PBEsol predicts that InRh2Mg (Fm-3m) (fixed MgNi2In cell) has an electron-phonon coupling constant λ of 0.081 and an electron MFP at 300 K of 40.30 nm.
TPSS predicts that Si4C3Ge (I-42m) (remark: doubtful: it includes the strain energy of another functional's geometry) has a formation energy from the elements of 0.06 eV/atom.
GLLB-SC gives Sr2SeF2 (I4/mmm) a mh* (harmonic average over directions) of 0.964 m_e.
PBEsol predicts that PtBa2O4 (Pbam) has a lowest ω_opt(Γ) (< 0 if imaginary) of 50.02 cm^-1.
r2SCAN gives ordered Ba2SiSe0.5S3.5 (P1) a mean electronic dielectric constant ε∞ of 4.503 and a direction-averaged n(0) of 2.122.
LDA predicts that SrIn2F4 (I4/mmm) has a theoretical lowest direct bandgap of 2.285 eV.
HSE06 gives Y2ZnTiO6 (R-3) an elastic modulus C13 of 53.45 GPa, an elastic modulus C33 of 171.8 GPa, an elastic modulus C44 of 52.73 GPa, a νH of 0.300, a longitudinal sound speed in the polycrystalline material of 6.168 km/s and an aggregate shear-wave velocity VS of 3.298 km/s.
r2SCAN predicts that CdNaRbSe2 (I-4m2) (fixed RbNaCdS2 cell) has a ⟨dNN⟩ of 2.896 Å and a Se-site bond length averaged over the 4 nearest neighbours of 2.717 Å.
LDA predicts that In2Ga5N7 (R3m) (remark: doubtful: it includes the strain energy of another functional's geometry) has a formation energy from the elements of -0.73 eV/atom.
r²SCAN+rVV10 predicts that AlInMgO4 (R3m) has a mh* (harmonic average over directions) of 2.541 m_e.
SevenNet-0 (machine-learned potential) predicts that Ag3TeO4F (P-43m) (remark: without LO-TO splitting) has a highest Γ-point phonon frequency of 700 cm^-1.
PBEsol predicts that GaScY (P4/nmm) (fixed YScSn cell) has a c-axis resistivity–mean free path product of 26.39 10⁻¹⁶ Ω m².